{"formula": "trigonal InSnSe", "sg": "#164", "case": "for T = 600 K", "xc": "r2SCAN+rVV10", "cubic forces at classical thermal displacements percent of harmonic": 28, "four phonon percent of heat carrying phonons scattering": 27, "tunnelling percent of conductivity": 4}
{"formula": "tetragonal SrMn2As2", "sg": "#139", "case": "for T = 300 K", "xc": "r2SCAN meta-GGA", "cubic forces at classical thermal displacements percent of harmonic": 21, "four phonon percent of heat carrying phonons scattering": 17, "tunnelling percent of conductivity": 3}
{"formula": "tetragonal In2SbP", "sg": "#122", "case": "for T = 300 K", "xc": "r2SCAN+rVV10", "cubic forces at classical thermal displacements percent of harmonic": 18, "four phonon percent of heat carrying phonons scattering": 16, "tunnelling percent of conductivity": 1}
{"formula": "monoclinic lead metaarsenite", "sg": "#14", "case": "for T = 600 K", "xc": "r2SCAN meta-GGA", "cubic forces at classical thermal displacements percent of harmonic": 23, "four phonon percent of heat carrying phonons scattering": 26, "tunnelling percent of conductivity": 44}